Simulation summary

formula  symmetry  system  theory  remark  result
AgAlGeO4  I-4  lead on the aluminum site (Pb_Al), 1 in every 5 substituted  DD-r²SCANH  -  calculated HOMO-LUMO gap 2.472 eV; M_tot per cell 1 Bohr magnetons; largest local magnetic moment (spin contribution) 0.201 Bohr magnetons
K2HfPoO6  Fm-3m  Nb substituting for Hf, 1 in 4  HSE06 hybrid DFT  -  calculated HOMO-LUMO gap 0.000 eV
CdZn3S3Te  P3m1  neutral Zn vacancy (site 3 of 6), 48-atom cell  r2SCAN meta-GGA  -  calculated HOMO-LUMO gap 0.000 eV
ZrSn3SSe7  P1  tellurium on the selenium site (Te_Se) (site 1 of 7), 1 in every 14 substituted  DFT-LDA  -  calculated HOMO-LUMO gap 0.000 eV
W2SeTe3  P-3m1  arsenic on the selenium site (As_Se), 1 in every 8 substituted  r2SCAN meta-GGA  doubtful: the moment doesn't fit the electron count, so bands are partly filled on this k-mesh  calculated HOMO-LUMO gap 0.000 eV
ZrRuIrAl  F-43m  Co substituting for Ru, 1 in 8  r2SCAN meta-GGA  -  calculated HOMO-LUMO gap 0.000 eV
W2CrTeO12  P1  neutral tungsten-site vacancy (V_W) (5-fold site), supercell size: 32 atoms  DFT (PBEsol)  -  calculated HOMO-LUMO gap 0.000 eV
SrRu2O6  P-31m  -  HSE06 hybrid DFT  doubtful  calculated HOMO-LUMO gap 0.181 eV
GaAl5N6  P3m1  neutral nitrogen-site vacancy (V_N) (site 6 of 6), supercell size: 48 atoms  HSE06 hybrid DFT  -  calculated HOMO-LUMO gap 0.000 eV
InGa4As5  Cm  neutral As vacancy (site 2 of 5), 30-atom cell  optB88-vdW  -  calculated HOMO-LUMO gap 0.000 eV
TiSi5C6  R3  neutral C vacancy (site 1 of 4), 48-atom cell  MN15  -  calculated HOMO-LUMO gap 2.626 eV
X1-lutetium oxyorthosilicate  -  manganese on the silicon site (Mn_Si), 1 in every 4 substituted  DFT (PBEsol)  -  calculated HOMO-LUMO gap 0.488 eV
niobium(V) oxide (Nb2O5)  P-1  cobalt on the niobium site (Co_Nb), 1 in every 8 substituted  SOGGA  -  calculated HOMO-LUMO gap 0.000 eV
ZrGe4SiN8  R3m  neutral nitrogen-site vacancy (V_N) (next to 3 Ge and 1 Si), supercell size: 28 atoms  DFT (PBEsol)  -  calculated HOMO-LUMO gap 0.000 eV
InGa5Al2Sb8  P1  neutral antimony-site vacancy (V_Sb) (site 2 of 8), supercell size: 32 atoms  DFT (PBEsol)  -  calculated HOMO-LUMO gap 0.000 eV
CaMg2Al2N4  Cm  neutral magnesium-site vacancy (V_Mg) (3-fold site), supercell size: 27 atoms  DD-RSH-CAM  -  calculated HOMO-LUMO gap 1.178 eV; M_tot per cell 2 Bohr magnetons; largest local magnetic moment (spin contribution) 0.615 Bohr magnetons
InGaAs2  C222  neutral In-on-As antisite (site 2 of 2), 24-atom cell  LAK  doubtful: the moment doesn't fit the electron count, so bands are partly filled on this k-mesh  calculated HOMO-LUMO gap 0.000 eV
Po2Bi2Se  R-3m  -  rVV10  doubtful: the k-points may have missed a band edge, or a crossing of bands  calculated HOMO-LUMO gap 0.019 eV
CaNiO3  R-3c  -  r2SCAN meta-GGA  -  calculated HOMO-LUMO gap 0.115 eV
Ga6AlN3P4  R3m  -  HSEsol  -  calculated HOMO-LUMO gap 0.000 eV
In2Al5As6Sb  R3m  silicon on the arsenic site (Si_As) (site 3 of 6), doped with 16.7% silicon  HSE06 hybrid DFT  doubtful: the moment doesn't fit the electron count, so bands are partly filled on this k-mesh  calculated HOMO-LUMO gap 0.000 eV; M_tot per cell 0.556 Bohr magnetons; largest local magnetic moment (spin contribution) 0.139 Bohr magnetons
M-gadolinium niobate  -  titanium on the gadolinium site (Ti_Gd), 1 in every 4 substituted  HSE06 hybrid DFT  -  calculated HOMO-LUMO gap 2.528 eV; M_tot per cell 22 Bohr magnetons; largest local magnetic moment (spin contribution) 6.936 Bohr magnetons
Ga4Al2N5P  Cm  carbon on the phosphorus site (C_P), 1 in every 6 substituted  HSE06 hybrid DFT  -  calculated HOMO-LUMO gap 0.000 eV
LN-type ZnSnO3  -  Re substituting for Sn, 1 in 8  HSE12s  -  calculated HOMO-LUMO gap 1.809 eV; M_tot per cell 3 Bohr magnetons; largest local magnetic moment (spin contribution) 1.855 Bohr magnetons